Computed values

| formula | space group | system | theory | remark | surface energy [J/m²] |
|---|---|---|---|---|---|
| (001) Zr<sub>2</sub>N surface | #141 | 7.1 Å thick film | HSE06 | doubtful: it includes the strain energy of another functional's geometry | 1.85 |
| (001) Pd<sub>4</sub>Cu<sub>3</sub>Sn<sub>2</sub> surface | #12 | 15.9 Å thick film | SevenNet-l3i5 (machine-learned potential) | - | 1.23 |
| (10-10) RuRh<sub>2</sub>Ga<sub>3</sub> surface | #164 | 7.3 Å thick film | SevenNet-l3i5 (machine-learned potential) | - | 1.73 |
| (10-11) Nb<sub>7</sub>Ir<sub>6</sub> surface | #166 | 13.4 Å thick film | HSE06 | doubtful: it includes the strain energy of another functional's geometry | 2.92 |
| (10-10) TaMo<sub>7</sub> surface | #166 | 3.9 Å thick film | HSE06 | doubtful: it includes the strain energy of another functional's geometry | 3.27 |
| (001) YGe surface | #141 | 21.3 Å thick film | r2SCAN+rVV10 | doubtful: it includes the strain energy of another functional's geometry | 1.13 |
| (100) KAg<sub>2</sub>PSe<sub>4</sub> surface | #121 | 6.8 Å thick film | HSE06 | - | 0.13 |
| (110) PdAu<sub>2</sub>Sn<sub>2</sub>Sb<sub>2</sub> surface | #12 | 3.9 Å thick film | PET-OMat-S (machine-learned potential) | - | 0.54 |